Calculated properties

crystal  space group  system  theory  remark  result
rhombohedral Al₅Mo  R-3c, rhombohedral  rearranged defect that started as C on the Al site, initially on the 12c Al site  LAK + defect scattering theory  not checked against measurements; a host atom left its site as it relaxed; another form has nearly the same energy  orientationally averaged specific residual resistivity (dilute limit) 53.6 μΩ cm per at.%
cubic OsAl  Pm-3m, cubic  Cl at a vacancy of Os near Os on Al's site  LAK + defect scattering theory  not checked against measurements; spin-orbit coupling would change it  dρ_0/dc (c → 0) 16.3 μΩ cm per at.%
tetragonal Al₃Ti  I4/mmm, tetragonal  nitrogen–vacancy complex (Nᵢ–Vac_Al), V_Al at Wyckoff 4d, D0₂₂ (Al3Ti-type)  PBEsol + defect scattering theory  not checked against measurements  orientationally averaged specific residual resistivity (dilute limit) 24.5 μΩ cm per at.%
cubic Nb₃Al  Pm-3n, cubic  rearranged defect that started as N on the Al site  RPBE + defect scattering theory  not checked against measurements; the lattice has imaginary phonons in one or more functionals; may not be converged with the cell's size; a host atom left its site as it relaxed; probably only metastable against splitting into two defects  dρ_0/dc (c → 0) 53.3 μΩ cm per at.%
ZrAl  Cmcm  interstitial N next to a vacancy of Zr  r2SCAN + defect scattering theory  not checked against measurements; only metastable, as the same atoms are lower as a pair  orientationally averaged specific residual resistivity (dilute limit) 52.3 μΩ cm per at.%; dilute-limit defect resistivity per at.% for current along a 22.8 μΩ cm per at.%; Δρ_0,b/c in the dilute limit 75.6 μΩ cm per at.%; residual resistivity increase per at.% of defects along [001], dilute limit 58.6 μΩ cm per at.%
AuAl  P21/m  interstitial C next to a vacancy of Al, vacancy on the 2e Al site whose nearest neighbor is Au at 2.59 Å, cell with β = 92°  LAK + defect scattering theory  not checked against measurements; may depend on the cell's size; only metastable, as the same atoms are lower as a pair  orientationally averaged specific residual resistivity (dilute limit) 42.5 μΩ cm per at.%
orthorhombic Ni₂Si  Pnma, orthorhombic  P on Si's site near Si on Ni's site, replacing one 4c Ni atom whose nearest neighbor is Si at 2.32 Å  LAK + defect scattering theory  not checked against measurements  orientationally averaged specific residual resistivity (dilute limit) 29.3 μΩ cm per at.%
Os2Al3  I4/mmm  O at a vacancy of Os near Os on Al's site, replacing one 2a Al atom  PBEsol + defect scattering theory  not checked against measurements; spin-orbit coupling would change it; it's magnetic in only some functionals  orientationally averaged specific residual resistivity (dilute limit) 93.9 μΩ cm per at.%
cubic PtAl₂  Fm-3m, cubic  O at a vacancy of Pt near Pt on Al's site  RPBE + defect scattering theory  not checked against measurements  dρ_0/dc (c → 0) 17.1 μΩ cm per at.%
hexagonal Zr₄Al₃  P6/mmm, hexagonal  nitrogen–vacancy complex (Nᵢ–Vac_Zr), vacancy on Zr Wyckoff site 2d  LAK + defect scattering theory  not checked against measurements; probably only metastable against splitting into two defects  orientationally averaged specific residual resistivity (dilute limit) 70.4 μΩ cm per at.%
orthorhombic TiSi₂  Cmcm, orthorhombic  carbon–vacancy complex (Cᵢ–Vac_Ti), in a hole beside the vacant site  RPBE + defect scattering theory  not checked against measurements  orientationally averaged specific residual resistivity (dilute limit) 89.6 μΩ cm per at.%
orthorhombic NiSi  Pnma, orthorhombic  P on Si's site near Si on Ni's site  r2SCAN + defect scattering theory  not checked against measurements  orientationally averaged specific residual resistivity (dilute limit) 24.9 μΩ cm per at.%; dilute-limit defect resistivity per at.% for current along a 16.7 μΩ cm per at.%; Δρ_0,b/c in the dilute limit 24.7 μΩ cm per at.%; residual resistivity increase per at.% of defects along [001], dilute limit 33.4 μΩ cm per at.%
orthorhombic HfSi  Pnma, orthorhombic  oxygen–vacancy complex (Oᵢ–Vac_Hf)  r2SCAN + defect scattering theory  not checked against measurements; only the initial slope, as a whole at.% may add far less; spin-orbit coupling would change it  orientationally averaged specific residual resistivity (dilute limit) 116 μΩ cm per at.%; dilute-limit defect resistivity per at.% for current along a 120 μΩ cm per at.%; Δρ_0,b/c in the dilute limit 105 μΩ cm per at.%; residual resistivity increase per at.% of defects along [001], dilute limit 124 μΩ cm per at.%
CoSi2  Fm-3m  Hf on Si's site near Si on Co's site  LAK + defect scattering theory  not checked against measurements  dρ_0/dc (c → 0) 16.2 μΩ cm per at.%
Ti5Si3  P63/mcm  Cl on Si's site near Si on Ti's site, replacing one 4d Ti atom  r2SCAN + defect scattering theory  not checked against measurements; only the initial slope, as a whole at.% may add far less; probably only metastable against splitting into two defects  orientationally averaged specific residual resistivity (dilute limit) 94.8 μΩ cm per at.%; dilute-limit defect resistivity per at.% for current along a 107 μΩ cm per at.%; residual resistivity increase per at.% of defects along [001], dilute limit 70.1 μΩ cm per at.%
orthorhombic YSi  Cmcm, orthorhombic  off-center Cl on the Y site  r2SCAN + defect scattering theory  not checked against measurements  orientationally averaged specific residual resistivity (dilute limit) 89.9 μΩ cm per at.%; dilute-limit defect resistivity per at.% for current along a 162 μΩ cm per at.%; Δρ_0,b/c in the dilute limit 87.7 μΩ cm per at.%; residual resistivity increase per at.% of defects along [001], dilute limit 20.2 μΩ cm per at.%
tetragonal LaSi₂  I4₁/amd, tetragonal  nitrogen–vacancy complex (Nᵢ–Vac_La)  r2SCAN + defect scattering theory  not checked against measurements  orientationally averaged specific residual resistivity (dilute limit) 28.4 μΩ cm per at.%; dilute-limit defect resistivity per at.% for current along a 28.0 μΩ cm per at.%; residual resistivity increase per at.% of defects along [001], dilute limit 29.4 μΩ cm per at.%
tetragonal Al₃Zr  I4/mmm, tetragonal  carbon–vacancy complex (Cᵢ–Vac_Al), vacancy on the 4e Al site, in a hole beside the vacant site, D023 structure  r2SCAN + defect scattering theory  not checked against measurements  orientationally averaged specific residual resistivity (dilute limit) 23.9 μΩ cm per at.%; dilute-limit defect resistivity per at.% for current along a 17.7 μΩ cm per at.%; residual resistivity increase per at.% of defects along [001], dilute limit 36.3 μΩ cm per at.%
tetragonal Al₃V  I4/mmm, tetragonal  carbon–vacancy complex (Cᵢ–Va_Al), V_Al at Wyckoff 4d, D0₂₂ (Al3Ti-type)  r2SCAN + defect scattering theory  not checked against measurements; only the initial slope, as a whole at.% may add far less  orientationally averaged specific residual resistivity (dilute limit) 122 μΩ cm per at.%; dilute-limit defect resistivity per at.% for current along a 104 μΩ cm per at.%; residual resistivity increase per at.% of defects along [001], dilute limit 158 μΩ cm per at.%
Al2Sc  Fd-3m  interstitial N next to a vacancy of Al  r2SCAN + defect scattering theory  not checked against measurements  dρ_0/dc (c → 0) 38.8 μΩ cm per at.%
orthorhombic RhSi  Pnma, orthorhombic  one excess P atom, on a Si site, having kicked out the Si atom  r2SCAN + defect scattering theory  not checked against measurements; only the initial slope, as a whole at.% may add far less; less reliable, as a host atom has left its site; may depend on the cell's size; probably only metastable against splitting into two defects; may not be converged with the cell's size  orientationally averaged specific residual resistivity (dilute limit) 209 μΩ cm per at.%; dilute-limit defect resistivity per at.% for current along a 427 μΩ cm per at.%; Δρ_0,b/c in the dilute limit 70.8 μΩ cm per at.%; residual resistivity increase per at.% of defects along [001], dilute limit 131 μΩ cm per at.%